## Ga<sub>6</sub>AsSb<sub>5</sub> (#146), Pb<sub>Ga</sub> (site 4 of 4), 1 in 12
SevenNet-0 (machine-learned potential) results
substitution energy: 0.72 eV

## Ga<sub>3</sub>AlN<sub>4</sub> (#25), O<sub>N</sub> (next to 1 Al and 3 Ga), 1 in 16
DFT-PBEsol results
substitution energy: -0.68 eV